First-principles data

At the rev-vdW-DF2 level, ZrHfCN (R3m) (remark: doubtful: it includes the strain energy of another functional's geometry) shows a formation energy of -1.59 eV per atom.